- Cs2K3ClI4 (Immm): GGA-PBEsol incompressibility 12 GPa